Computed values

Formula	Space group	Case	Method	Remark	Result
HfMoAl	Cmcm	(021) surface	r²SCAN	-	surface energy σ 2.32 J/m²
monazite-type neodymium arsenate	-	F_{O}	the study of a defect in HSE06 (with r²SCAN's lattice and size correction)	4f levels left out	HSE06 acceptor ionisation energy of the defect, measured from the top of the valence band 3.49 eV; HSE06 energy separation between the deepest defect level and the nearest band edge 2.81 eV; dopant donor level below the CBM (HSE06) 2.81 eV
orthorhombic WReB(1 0 3) surface	Fmmm, no. 69	-	r²SCAN	-	surface energy σ 3.17 J/m²
monoclinic Zr2NiGa3(3 1 -1) surface	Cm, no. 8	treated as non-magnetic	r²SCAN	-	surface energy σ 1.66 J/m²
rhombohedral Ce6YO12	R-3, no. 148	neutral V_{Ce}, Ce-rich chemical potentials	r²SCAN	-	E_form 7.92 eV
tetragonal Nb2FeB2(2 0 1) surface	P4/mbm, no. 127	-	r²SCAN	-	H adsorption energy (r2SCAN) -0.93 eV; E_ads of OH (r2SCAN) -1.698 eV; E_ads(H) − E_ads(OH) (r²SCAN) 0.77 eV
monoclinic Gd3ONSe2	C2/m, no. 12	-	HSE06	-	calculated smallest direct band-gap energy Eg,dir 2.77 eV
Pb8Sn7TaTe16	Cm	-	r²SCAN+rVV10	-	net magnetization 0.09 μB per atom